GGA-PBEsol gives TaPtTe4 [P2/m] (remark: doubtful: it includes the strain energy of another functional's geometry) a formation enthalpy of -0.22 eV/atom.